{"formula": "Sc4TiVPd6", "sg": "C2/m", "xc": "optB86b-vdW", "magnetic moment per atom [μB/atom]": 0.26}
{"formula": "Y2S2Te", "sg": "P-3m1", "xc": "DFT-HSE06", "calculated energy gap [eV]": 2.42}
{"formula": "Cs2AlH5", "sg": "P4/mmm", "xc": "SCAN", "calculated lowest direct band-gap energy E_dir [eV]": 3.061}
{"formula": "Hf3TaN", "sg": "Pm-3m", "xc": "DFT (LDA)", "remark": "without LO-TO splitting", "ω_max(Γ) [cm⁻¹]": 562}
{"formula": "gamma-Mg2SiO4", "case": "biaxially strained by +1% in the (110) plane", "xc": "SCAN+rVV10", "strain energy E_s [meV per atom]": 2.317, "average in-plane stress (tensile positive) [GPa]": 4.253}
{"formula": "K2CsSbO4", "sg": "I-4", "xc": "DFT-PBEsol", "calculated energy gap [eV]": 2.61}
{"formula": "SnGe3Si6", "sg": "I-4m2", "xc": "DFT-PBEsol", "remark": "without LO-TO splitting", "ω_max(Γ) [cm⁻¹]": 466}
{"formula": "In3Ga2P2Sb3", "sg": "R3m", "case": "+0.5% uniaxial strain along [0001]", "xc": "DFT-PBEsol", "lowest q = 0 optical phonon frequency ν_opt (minus sign if imaginary) [cm⁻¹]": 26.86}
{"formula": "CaHfNbIr2", "sg": "I-4m2", "xc": "DFT-r2SCAN", "atomic volume [Å³/atom]": 21.2}
{"formula": "Al5Bi3Se3", "sg": "Pmm2", "xc": "HLE16", "harmonic average of the effective mass of holes over crystal directions [mₑ]": 0.124}
{"formula": "stannite Cu2CdSnTe4", "case": "+1.6% uniaxial deformation along [001], cell otherwise fixed", "xc": "DFT-r2SCAN", "lowest q = 0 optical phonon frequency ν_opt (minus sign if imaginary) [cm⁻¹]": 45.84}
{"formula": "Nb2N", "sg": "R-3m", "case": "at 8 GPa", "xc": "SCAN+rVV10", "atomic volume [Å³/atom]": 13.1}
{"formula": "Mn2CoAl", "sg": "F-43m", "case": "biaxially strained by -3% in the (110) plane", "xc": "r2SCAN+rVV10", "remark": "doubtful: the run may have ended in a false, metastable or unconverged electronic or spin state", "atomic volume [Å³/atom]": 12.3}
{"formula": "InB3N4", "sg": "P-43m", "xc": "GFN1-xTB (tight binding)", "elastic modulus C44 [GPa]": 142.6, "VRH Poisson's ratio": 0.287, "H_V (empirical estimate) [GPa]": 18.67, "longitudinal sound velocity v_l (polycrystalline) [km/s]": 8.971, "polycrystalline transverse sound velocity [km/s]": 4.902, "Θ_D (elastic) [K]": 807.1}
{"formula": "Cd2STe", "sg": "Pmn2_1", "case": "at 1 GPa", "xc": "DFT-HSE06", "remark": "without LO-TO splitting", "ω_max(Γ) [cm⁻¹]": 274}
{"formula": "FrLi3S2", "sg": "P-3m1", "case": "+2% biaxial strain in the (10-10) plane, other dimensions held", "xc": "HSE06+BSE", "binding energy of the lowest Q = 0 exciton [eV]": 0.956, "RI at 589 nm (incl. excitons)": 2.105}
{"formula": "hexagonal-diamond Ge", "sg": "P63/mmc", "case": "+2.4% biaxial strain in the (11-20) plane, other dimensions held", "xc": "optB88-vdW", "calculated energy gap [eV]": 0.00}
{"formula": "Cs2K2NaLi3Te4", "sg": "Fmm2", "xc": "DFT-r2SCAN", "atomic volume [Å³/atom]": 34.8}
{"formula": "WNi3", "sg": "P6_3/mmc", "case": "using the WIr3 cell parameters", "xc": "DFT-PBEsol", "remark": "doubtful", "mean density of states in a window of roughly ±0.2 eV centred on E_F [states/eV per atom]": 0.958}
{"formula": "IrAgCuGa", "sg": "F-43m", "xc": "MS0", "atomic volume [Å³/atom]": 13.8}
{"formula": "Rb3ClBr2", "sg": "P-3m1", "case": "using the Cs3ClBr2 cell parameters", "xc": "MACE-MPA-0 (machine-learned potential)", "lowest q = 0 optical phonon frequency ν_opt (minus sign if imaginary) [cm⁻¹]": 28.76}
{"formula": "TaMoC2", "sg": "R3m", "xc": "DFT-PBEsol", "lowest q = 0 optical phonon frequency ν_opt (minus sign if imaginary) [cm⁻¹]": 166.3, "phonon contribution to the basal-plane electrical resistivity at 300 K [μΩ·cm]": 27.44, "c-axis electron-phonon resistivity at 300 K [μΩ·cm]": 17.56, "λ_ep": 0.581, "electronic MFP λ_e (T = 300 K) [nm]": 4.895}
{"formula": "SrMgScPt2", "sg": "I-4m2", "xc": "DFT-HSE06", "E_f [eV atom⁻¹]": -0.99}
{"formula": "Cr3Si-type V3Pt", "case": "under biaxial strain of +2.4% in the (001) plane, other dimensions fixed", "xc": "MEAM (force field)", "remark": "without LO-TO splitting", "ω_max(Γ) [cm⁻¹]": 245}